orthorhombic Ag2POF5 (Imm2, no. 44) (at the lattice parameters of Ag2AsOF5) was studied in r2SCAN, where its average electron effective mass equals 0.59 m_0.